First-principles data

1. hexagonal CoTe (space group P6$_{3}$/mmc): DFT (PBEsol) elastic constant C$_{13}$ 89.12 GPa, elastic constant C$_{33}$ 224.0 GPa, elastic constant C$_{44}$ 53.98 GPa, Voigt-Reuss-Hill Poisson ratio ν$_{VRH}$ 0.310, v$_{L}$ (polycrystal) 4.807 km/s, transverse elastic wave velocity in the polycrystal 2.525 km/s